Relaxed structures from a DFT study of S on C's site at the perfect screw dislocation in SiC (F-43m)

They can include metastable forms and reference structures, such as a clean host or a free molecule. Learned potentials proposed many of the starting structures, and made any amorphous part.

The defect in the dipole's cell (C287SSi288, charge +2), relaxed in r2SCAN:
576
Lattice="16.3671 -15.1168 1.5399 15.8743 15.1168 -1.5401 0 0 12.3218" pbc="T T T"
Si 23.153 7.874 -0.747
C 10.643 7.189 -0.562
C 21.36 7.278 -0.59
Si 10.645 5.301 -0.515
Si 12.428 7.83 -0.458
Si 19.552 10.428 -0.459
C 14.235 4.711 -0.38
C 19.581 4.764 -0.438
Si 16.009 5.362 -0.376
C 16 7.248 -0.407
Si 17.78 7.896 -0.438
C 12.423 9.717 -0.428
C 17.771 9.782 -0.396
Si 14.201 10.367 -0.36
Si 14.259 2.825 -0.273
C 14.18 12.253 -0.25
Si 15.945 12.913 -0.22
C 10.922 -0.392 0.047
Si 31.349 0.309 0.02
C 15.884 14.798 -0.026
Si 4.425 0.367 0.068
Si 10.873 -2.28 0.295
C 4.375 2.248 0.299
Si 27.692 2.787 0.324
C 25.906 2.12 0.415
C 9.127 -2.99 0.523
Si 6.149 2.861 0.505
Si 9.094 -4.817 0.601
C 6.144 4.751 0.586
C 23.413 -5.371 0.667
Si 24.064 5.353 0.694
C 24.065 7.235 0.739
C 7.284 -5.361 0.842
Si 7.942 5.323 0.821
C 7.947 7.219 0.779
Si 25.207 -4.755 0.929
C 22.26 4.787 0.922
Si 9.746 7.817 0.937
C 25.19 -2.813 1.01
Si 22.258 2.934 0.997
Si 20.463 7.911 0.988
C 20.46 9.8 1.036
Si 5.423 -2.136 1.145
C 8.27 -0.462 1.12
C 9.805 2.144 1.075
C 11.552 4.685 1.07
Si 13.331 5.328 1.135
Si 18.682 5.391 1.11
C 13.323 7.216 1.099
C 18.679 7.274 1.085
Si 15.102 7.864 1.134
Si 11.535 10.343 1.101
C 3.651 -2.797 1.202
Si 27.006 -2.245 1.208
C 20.494 2.255 1.213
Si 11.574 2.795 1.178
C 16.908 4.741 1.173
C 15.092 9.75 1.172
Si 16.869 10.4 1.171
C 15.162 2.198 1.304
Si 16.924 2.858 1.279
C 16.84 12.286 1.286
Si 20.467 0.378 1.446
C 26.857 -0.372 1.464
C 18.745 -0.285 1.53
Si 1.757 0.34 1.55
Si 9.946 0.265 1.461
Si 15.217 0.313 1.507
Si 28.672 0.288 1.549
C 5.319 -0.256 1.577
C 13.47 -0.348 1.555
C 15.412 -12.921 1.749
Si 13.511 -2.233 1.746
Si 17.178 -12.268 1.772
C 17.079 -2.831 1.766
Si 18.825 -2.157 1.779
C 28.605 2.166 1.811
Si 3.476 2.871 1.842
C 17.153 -10.381 1.879
Si 13.576 -9.792 1.916
Si 18.926 -9.745 1.942
Si 15.343 -7.257 1.92
C 15.335 -5.368 1.883
Si 17.103 -4.719 1.883
C 11.752 -2.887 1.851
C 11.793 -10.44 1.981
C 13.566 -7.904 1.955
C 18.916 -7.854 1.969
C 20.69 -5.339 2.026
Si 11.761 -4.771 1.957
S 22.524 -2.767 2.002
Si 8.18 -2.249 2.01
Si 9.984 -7.283 2.121
Si 20.69 -7.251 2.068
C 9.985 -5.406 2.121
Si 6.998 0.442 2.107
C 7.054 2.308 2.099
Si 24.988 2.815 2.096
Si 22.502 -4.976 2.184
C 24.981 4.699 2.162
Si 23.156 7.883 2.333
Si 6.378 -4.693 2.445
C 8.86 4.694 2.434
C 26.113 -5.41 2.48
C 6.386 -2.793 2.54
Si 23.126 0.455 2.484
C 23.179 2.308 2.494
Si 8.861 2.798 2.498
Si 21.362 5.402 2.503
C 10.639 7.205 2.522
C 21.363 7.28 2.494
C 19.581 4.767 2.642
Si 10.647 5.311 2.567
Si 12.426 7.836 2.623
Si 17.778 7.894 2.642
Si 19.55 10.423 2.621
C 27.89 -2.885 2.748
Si 24.595 -2.15 2.669
Si 19.589 2.891 2.748
C 14.23 4.706 2.7
Si 16.006 5.359 2.704
C 15.999 7.245 2.673
C 12.416 9.725 2.655
C 17.77 9.779 2.684
Si 14.197 10.372 2.722
Si 2.732 -2.174 2.808
Si 29.66 -2.231 2.847
C 12.479 2.162 2.781
C 17.828 2.232 2.839
Si 14.251 2.819 2.808
C 14.171 12.26 2.835
Si 15.94 12.915 2.863
C 29.601 -0.346 3.038
C 21.438 -0.242 3.025
Si 12.529 0.281 3.044
Si 17.859 0.352 3.039
C 10.729 -0.375 3.132
C 2.632 -0.291 3.058
C 16.122 -0.317 3.075
Si 26.108 0.305 3.143
Si 31.356 0.312 3.082
Si 4.367 0.359 3.141
C 15.871 14.801 3.06
C 18.078 -12.89 3.291
Si 14.508 -12.297 3.323
C 14.415 -2.864 3.301
Si 16.169 -2.201 3.27
C 14.478 -10.409 3.432
Si 16.255 -9.762 3.428
C 18.015 -5.335 3.45
Si 14.434 -4.749 3.414
C 19.756 -2.797 3.4
Si 10.831 -2.251 3.375
C 4.373 2.251 3.38
Si 27.71 2.81 3.417
C 19.828 -10.359 3.49
C 16.244 -7.872 3.461
Si 12.669 -7.282 3.513
Si 18.019 -7.23 3.494
C 12.665 -5.399 3.483
Si 19.787 -4.701 3.53
C 24.42 -0.433 3.495
C 25.935 2.16 3.519
Si 10.897 -9.802 3.568
Si 21.608 -9.742 3.632
C 10.89 -7.923 3.616
C 21.609 -7.852 3.644
C 9.044 -2.819 3.599
Si 6.138 2.918 3.597
Si 9.064 -4.741 3.679
Si 21.441 -2.043 3.654
C 6.141 4.781 3.675
Si 23.412 -7.295 3.822
C 23.419 -5.392 3.779
Si 24.06 5.348 3.774
C 24.063 7.232 3.816
C 7.28 -5.343 3.923
Si 7.945 5.33 3.907
C 7.95 7.221 3.869
Si 25.244 -4.834 4.006
C 22.264 4.759 4.006
Si 9.746 7.82 4.039
C 25.302 -2.998 4.126
Si 22.269 2.881 4.087
Si 20.459 7.91 4.069
C 20.453 9.793 4.118
Si 5.425 -2.157 4.223
C 9.785 2.117 4.178
C 11.546 4.675 4.15
Si 13.329 5.324 4.215
Si 18.68 5.391 4.19
C 13.321 7.213 4.178
C 18.677 7.273 4.165
Si 15.102 7.863 4.213
Si 11.529 10.337 4.197
C 3.651 -2.808 4.281
Si 27.057 -2.269 4.326
C 20.492 2.266 4.292
Si 11.564 2.78 4.266
C 16.906 4.741 4.252
C 15.092 9.75 4.251
Si 16.87 10.402 4.251
C 15.161 2.197 4.381
Si 16.922 2.858 4.357
C 16.844 12.289 4.364
Si 20.522 0.408 4.531
C 13.467 -0.352 4.602
C 27.059 -0.383 4.555
C 5.26 -0.29 4.634
C 18.774 -0.278 4.607
Si 1.755 0.341 4.642
Si 15.211 0.312 4.569
Si 28.758 0.29 4.636
Si 6.98 0.415 4.623
Si 9.898 0.239 4.719
C 15.414 -12.919 4.826
Si 13.506 -2.237 4.813
Si 17.181 -12.266 4.851
C 11.747 -2.894 4.907
C 17.073 -2.828 4.85
Si 18.819 -2.162 4.877
C 28.627 2.169 4.892
Si 3.476 2.874 4.925
C 17.156 -10.379 4.959
Si 13.581 -9.784 5
Si 18.93 -9.739 5.023
C 13.569 -7.899 5.038
C 18.924 -7.848 5.049
Si 15.344 -7.254 5.003
C 15.335 -5.366 4.965
Si 11.759 -4.776 5.025
Si 17.104 -4.718 4.966
C 11.802 -10.426 5.066
C 20.701 -5.33 5.1
C 22.494 -2.822 5.128
Si 9.982 -7.286 5.183
Si 20.703 -7.225 5.15
C 9.981 -5.408 5.17
Si 22.482 -4.724 5.239
C 24.399 -0.464 5.158
C 7.044 2.239 5.157
Si 24.965 2.811 5.184
C 24.971 4.698 5.244
Si 8.173 -2.301 5.266
Si 23.153 7.875 5.414
Si 6.367 -4.707 5.534
Si 24.314 -2.287 5.519
C 8.852 4.687 5.513
C 26.109 -5.412 5.595
C 6.367 -2.82 5.642
C 8.263 -0.471 5.608
C 23.165 2.245 5.594
Si 8.84 2.791 5.577
Si 10.645 5.301 5.648
Si 21.358 5.403 5.573
C 10.644 7.188 5.602
C 21.36 7.278 5.57
C 19.578 4.768 5.721
Si 12.427 7.829 5.705
Si 17.779 7.897 5.723
C 12.422 9.716 5.737
Si 19.552 10.428 5.702
Si 19.585 2.892 5.827
C 14.234 4.711 5.78
Si 16.008 5.363 5.784
C 16 7.248 5.753
C 17.771 9.783 5.765
Si 14.2 10.367 5.803
C 27.892 -2.894 5.864
Si 2.737 -2.168 5.888
Si 29.656 -2.234 5.947
C 12.497 2.166 5.862
C 17.822 2.233 5.917
Si 14.258 2.825 5.887
C 14.181 12.253 5.917
Si 15.945 12.913 5.944
Si 26.039 0.257 6.047
C 2.663 -0.284 6.143
C 16.105 -0.315 6.15
C 21.38 -0.293 6.104
Si 12.611 0.281 6.12
Si 17.853 0.352 6.107
Si 23.102 0.431 6.127
C 15.884 14.798 6.137
C 10.921 -0.393 6.207
C 29.6 -0.35 6.154
Si 31.352 0.311 6.183
Si 4.425 0.369 6.23
Si 16.158 -2.2 6.348
C 18.076 -12.888 6.373
Si 14.518 -12.29 6.405
C 14.402 -2.859 6.381
C 14.485 -10.406 6.513
Si 16.258 -9.759 6.509
C 16.247 -7.871 6.541
C 18.013 -5.338 6.53
Si 14.428 -4.746 6.494
C 19.766 -2.808 6.469
Si 10.872 -2.28 6.455
C 4.375 2.25 6.46
Si 27.694 2.789 6.488
C 19.829 -10.354 6.572
Si 10.89 -9.798 6.65
Si 12.664 -7.278 6.594
Si 18.022 -7.229 6.572
C 12.656 -5.393 6.564
Si 19.787 -4.699 6.597
Si 21.538 -2.155 6.551
C 25.909 2.122 6.577
Si 21.608 -9.725 6.722
C 10.881 -7.91 6.697
C 21.61 -7.837 6.726
C 9.126 -2.99 6.684
Si 6.149 2.865 6.667
C 6.145 4.755 6.746
C 23.403 -5.345 6.834
Si 9.093 -4.817 6.762
Si 23.404 -7.247 6.888
Si 24.062 5.353 6.856
C 7.945 7.229 6.937
C 24.064 7.235 6.9
C 7.284 -5.361 7.002
Si 7.939 5.333 6.981
Si 25.193 -4.747 7.086
C 22.259 4.788 7.081
Si 9.741 7.825 7.097
Si 20.463 7.912 7.148
C 25.172 -2.818 7.168
C 9.805 2.143 7.236
Si 22.255 2.934 7.155
C 11.553 4.685 7.231
C 18.679 7.276 7.245
C 20.461 9.8 7.196
Si 5.423 -2.136 7.305
C 8.27 -0.462 7.281
Si 11.575 2.795 7.34
C 16.906 4.743 7.333
Si 13.332 5.328 7.297
Si 18.681 5.394 7.27
C 13.324 7.215 7.261
Si 15.103 7.863 7.295
C 15.092 9.749 7.333
Si 11.524 10.343 7.261
Si 16.869 10.4 7.333
C 3.652 -2.797 7.363
Si 26.968 -2.246 7.389
C 20.489 2.256 7.365
Si 16.921 2.859 7.438
C 16.842 12.286 7.447
C 15.16 2.198 7.464
C 26.857 -0.372 7.627
Si 9.946 0.264 7.622
Si 20.471 0.373 7.592
C 5.319 -0.255 7.738
C 13.467 -0.349 7.715
C 18.741 -0.287 7.684
Si 1.757 0.341 7.712
Si 15.212 0.314 7.665
Si 28.666 0.286 7.712
C 15.414 -12.919 7.911
Si 17.181 -12.265 7.934
C 17.072 -2.831 7.922
Si 13.506 -2.234 7.904
Si 18.826 -2.167 7.93
C 17.156 -10.377 8.04
C 15.332 -5.369 8.043
Si 17.101 -4.719 8.04
C 11.749 -2.888 8.011
C 28.604 2.165 7.972
Si 3.477 2.874 8.003
C 11.794 -10.438 8.142
Si 13.577 -9.791 8.077
Si 18.931 -9.735 8.103
C 13.566 -7.904 8.116
C 18.926 -7.844 8.129
Si 15.343 -7.257 8.08
Si 11.76 -4.772 8.118
Si 20.706 -7.212 8.228
C 20.705 -5.316 8.179
C 22.509 -2.794 8.198
Si 8.18 -2.249 8.17
Si 9.984 -7.283 8.283
C 9.984 -5.406 8.282
Si 22.495 -4.701 8.31
Si 6.998 0.443 8.267
C 7.055 2.308 8.259
Si 24.982 2.813 8.259
C 24.98 4.698 8.323
Si 23.156 7.884 8.494
C 26.107 -5.407 8.64
Si 6.378 -4.693 8.606
Si 23.116 0.457 8.639
C 8.861 4.694 8.591
C 6.386 -2.792 8.701
C 23.172 2.313 8.652
Si 8.861 2.8 8.657
Si 10.647 5.313 8.727
Si 21.361 5.402 8.662
C 10.639 7.207 8.681
C 21.363 7.281 8.655
Si 24.306 -2.243 8.752
C 19.58 4.77 8.8
C 16 7.244 8.834
Si 12.425 7.836 8.783
Si 17.779 7.893 8.804
C 12.415 9.724 8.814
C 17.77 9.778 8.846
Si 19.551 10.422 8.782
C 27.878 -2.887 8.909
C 12.479 2.162 8.942
Si 19.586 2.893 8.9
C 14.231 4.706 8.862
Si 16.006 5.359 8.865
Si 14.195 10.371 8.881
Si 2.733 -2.174 8.969
Si 29.648 -2.233 9.01
C 17.824 2.234 8.995
Si 14.251 2.819 8.969
C 14.17 12.258 8.992
Si 15.938 12.914 9.023
C 2.632 -0.291 9.219
C 16.115 -0.317 9.231
C 29.596 -0.348 9.201
C 21.427 -0.245 9.154
Si 12.528 0.28 9.205
Si 31.352 0.31 9.244
Si 17.851 0.353 9.185
C 15.869 14.799 9.22
C 10.729 -0.375 9.294
Si 26.072 0.274 9.294
Si 4.368 0.359 9.302
Si 16.158 -2.201 9.42
C 18.078 -12.889 9.452
Si 14.507 -12.297 9.484
C 14.408 -2.865 9.459
C 19.755 -2.794 9.537
Si 10.83 -2.251 9.536
Si 21.515 -2.118 9.544
C 4.373 2.251 9.541
C 14.478 -10.41 9.593
Si 16.255 -9.761 9.589
C 16.245 -7.872 9.622
C 12.663 -5.4 9.644
C 18.012 -5.335 9.609
Si 14.432 -4.75 9.573
C 24.387 -0.458 9.627
Si 27.7 2.801 9.576
C 19.829 -10.356 9.651
Si 10.895 -9.803 9.729
Si 12.668 -7.283 9.673
Si 18.021 -7.229 9.651
Si 19.785 -4.694 9.665
C 25.925 2.146 9.679
Si 21.608 -9.732 9.791
C 10.889 -7.924 9.777
C 21.608 -7.845 9.801
Si 9.064 -4.741 9.84
C 9.044 -2.819 9.76
Si 6.137 2.918 9.756
C 6.14 4.781 9.833
C 23.406 -5.362 9.916
Si 24.059 5.347 9.934
Si 23.4 -7.255 9.959
C 7.951 7.222 10.012
C 24.063 7.232 9.977
C 7.28 -5.343 10.084
Si 7.945 5.332 10.06
Si 25.219 -4.82 10.159
C 25.247 -2.99 10.243
Si 22.265 2.884 10.241
C 22.263 4.761 10.167
Si 9.744 7.824 10.194
Si 20.459 7.91 10.23
C 9.785 2.117 10.338
C 11.547 4.676 10.31
C 13.321 7.213 10.338
C 18.677 7.272 10.327
C 20.454 9.793 10.279
C 3.652 -2.808 10.442
Si 5.425 -2.158 10.383
C 20.486 2.27 10.44
Si 11.565 2.78 10.427
C 16.907 4.741 10.414
Si 13.329 5.324 10.376
Si 18.681 5.389 10.351
Si 15.102 7.862 10.374
C 15.093 9.75 10.411
Si 11.527 10.338 10.351
Si 16.871 10.401 10.411
Si 27.007 -2.276 10.461
C 15.162 2.197 10.543
Si 16.923 2.858 10.517
C 16.844 12.289 10.524
Si 20.507 0.412 10.634
C 27.042 -0.39 10.71
Si 15.211 0.312 10.728
C 13.467 -0.352 10.764
C 5.261 -0.29 10.795
C 18.762 -0.275 10.754
Si 1.753 0.339 10.802
Si 28.743 0.283 10.793
Si 6.98 0.415 10.783
Si 9.899 0.24 10.88
C 15.412 -12.921 10.988
Si 17.179 -12.268 11.012
C 17.059 -2.83 10.999
Si 13.506 -2.237 10.974
Si 18.792 -2.155 10.977
C 17.155 -10.38 11.12
C 15.333 -5.368 11.126
Si 17.1 -4.72 11.12
C 11.747 -2.894 11.069
C 28.621 2.164 11.052
Si 3.475 2.871 11.086
C 11.799 -10.431 11.227
Si 13.578 -9.788 11.16
Si 18.929 -9.74 11.182
C 13.567 -7.901 11.198
C 18.922 -7.849 11.209
Si 15.343 -7.256 11.162
Si 11.759 -4.776 11.186
C 22.484 -2.823 11.239
Si 9.982 -7.286 11.344
Si 20.702 -7.227 11.303
C 9.981 -5.408 11.331
C 20.695 -5.33 11.254
C 24.378 -0.462 11.302
C 7.044 2.239 11.317
Si 24.963 2.807 11.338
Si 22.474 -4.723 11.371
Si 8.173 -2.301 11.428
C 24.97 4.696 11.405
Si 24.299 -2.28 11.644
Si 6.367 -4.707 11.695
Si 8.84 2.791 11.736
C 8.852 4.687 11.671
Si 21.359 5.403 11.735
C 26.105 -5.405 11.751
C 6.367 -2.82 11.803
C 8.264 -0.471 11.769
C 23.159 2.249 11.755
C 27.885 -2.894 12.002
Si 2.738 -2.169 12.048
C 12.498 2.166 12.023
Si 19.588 2.887 11.985
Si 29.653 -2.235 12.098
C 17.825 2.232 12.079
C 21.346 -0.235 12.23
Si 26.03 0.254 12.196
C 29.595 -0.352 12.311
C 2.662 -0.285 12.303
C 16.108 -0.316 12.312
Si 12.613 0.281 12.283
Si 17.854 0.352 12.263
Si 23.096 0.437 12.268
Si 21.348 -2.049 12.378
C 18.075 -12.89 12.533
C 14.405 -2.859 12.543
Si 16.16 -2.2 12.508
Si 14.513 -12.294 12.565
C 19.712 -2.81 12.601
C 14.482 -10.408 12.673
C 19.827 -10.358 12.732
Si 16.256 -9.762 12.669
C 16.244 -7.873 12.702
Si 18.018 -7.234 12.73
C 12.656 -5.393 12.725
C 18.012 -5.34 12.692
Si 14.429 -4.747 12.655
Si 19.781 -4.711 12.738
Si 10.888 -9.8 12.809
Si 12.664 -7.279 12.754
Si 21.606 -9.734 12.88
C 10.881 -7.912 12.858
C 21.608 -7.844 12.885
Si 23.413 -7.283 13.034
